## MgV2O2F8 (C2/m), (001) biaxial strain, ε = -1%
PET-OMAD-S+D3(BJ) (machine-learned potential) results
atomic volume: 13.8 Å³ per atom